Calculated properties

compound	symmetry	system	functional	remark	result
added Zn atom in a-W36Si14N50	-	relaxed from the largest voids, site-averaged	r2SCAN meta-GGA	not checked against measurements; a learned potential made the glass	dissolution energy relative to bulk Zn 0.26 eV
V2N (divanadium nitride)	No. 162	Be interstitial	r2SCAN meta-GGA	not checked against measurements	dissolution energy of Be, referenced to bulk Be 2.68 eV
Nb4N3	No. 139	F interstitial, energetically most favorable site, F supplied by HF precursor, H2 given off	RPBE on rescaled r2SCAN geometries	not checked against measurements; the lowest interstitial has a host atom off its site, which may take a high barrier to reach	E_sol (no ZPE) 2.04 eV; solution energy including r2SCAN zero-point energy 1.97 eV
Ti (titanium)	No. 194	Ni interstitial	r2SCAN meta-GGA	not checked against measurements	dissolution energy of Ni, referenced to bulk Ni 1.20 eV